Crystal; System; Theory; Remark; Result
α-cristobalite SiO₂(101) surface with 4.9 NH₂ groups per nm²; etch step (*O)3Si(NH2) + HF(g) + HF(g) → (*O)2SiF(NH2) + *OH + HF(g) (HF breaking the Si-O back bond, with a second HF as the proton's relay), 1.63 nm² surface cell; transition-state theory on RPBE//r2SCAN+rVV10; "r2SCAN+rVV10 missed its lab check on barriers; a higher saddle may lie on the way; the products lie above the transition state; the surface is metastable, as it has a lower form; this method's largest rise lies between other states"; "log₁₀ of the surface reaction rate constant k (s⁻¹) from the adsorbed state at 25 °C -16.2; log₁₀ of the surface reaction rate constant k (s⁻¹) from the adsorbed state at 250 °C -4.0; log₁₀ of the surface reaction rate constant k (s⁻¹) from the adsorbed state at 600 °C 2.4"
pre-reaction complex of the gas-phase protolysis MoBr₄ + H₂O₂ → Mo(OOH)Br₃ + HBr; triplet state; ωB97X-D3(BJ); -; "d(Mo–Br) for the bond broken by the reaction 2.40 angstrom; Mo–Br Mayer BO (bond cleaved in the reaction) 1.04; d(H–O) for the bond broken by the reaction 0.98 angstrom; H–O Mayer BO (bond cleaved in the reaction) 0.94; Mo–O distance (bond formed in the reaction) 2.31 angstrom; Mayer bond order of the Mo–O bond formed in the reaction 0.31"
O vacancy with added NH near the interface of SiO2 on the polar faces of 4H-SiC; d = 0.7 Å into a-SiO₂ from interface 2, 4H-SiC(000-1) C face / a-SiO₂; HSE06; "one site in one model; this method missed its lab check"; isotropic hyperfine coupling constant A_iso of the 14N nucleus with the most spin density, charge state +1 22.3 MHz
the reaction H2O* → OH* + H* on Mo(110) precovered with 2.3 acac per nm²; 1.75 nm² cell, acac: acetylacetonate; harmonic transition-state theory on rev-vdW-DF2; "this method missed its lab check on clean surfaces' barriers; the layer rearranges into a lower form than its reference; the layer has a lower arrangement that the search missed; the barrier may be too high, as the path starts above the reactants' lowest state"; log₁₀(k_−1/s⁻¹), reverse step, per site with θ = 1 for each reacting adsorbate, T = 300 °C -1.6
clean alpha-phase Al₂O₃(1-102) substrate after OH adsorption; molecularly adsorbed at 0.82 per nm²; HSE06-D3//r2SCAN+rVV10; "not checked against measurements; the gap nearly closes, so it's sensitive to the cell and method"; adsorption energy E_ads (negative = exothermic) -1.13 eV
the gas-phase dissociative electron attachment e⁻ + BCl2(OPh) → BCl2⁻ + OPh; -; CCSD(T)//ωB97X-D3(BJ); not checked against measurements; thermochemical onset at 0 K 3.57 eV
splitting of an acac ligand from adsorbed Rh(acac)3, giving adsorbed Rh(acac)2 and co-adsorbed acac, on the rhodium (111) surface precovered with 0.6 acac per square nanometre; 1.57 nm² cell, acac: acetylacetonate; harmonic transition-state theory on r2SCAN+rVV10//rev-vdW-DF2; "the same calculation in rev-vdW-DF2 missed its lab check on clean surfaces' barriers; an earlier saddle may be higher; the slab's lower magnetic state isn't used; may be too fast, as any rise to the separated fragments isn't counted"; "log10(k1/s⁻¹), forward step, T = 200 °C -3.9; log10(k1/s⁻¹), forward step, T = 300 °C -0.8; log10(k1/s⁻¹), forward step, T = 400 °C 1.3"
reaction Ru(EtCp)(dmpd)* → Ru(EtCp)* + dmpd* on Ru(10-15) precovered with 5.9 CO per nm²; 1.69 nm² cell, dmpd: 2,4-dimethylpentadienyl; rev-vdW-DF2; "this method missed its lab check on clean surfaces' barriers; the barrier may be too high, as the path starts above the reactants' lowest state; any barrier to entering the layer is left out; only an estimate, as no saddle converged"; apparent activation barrier, referenced to the gas-phase reactant -3.26 eV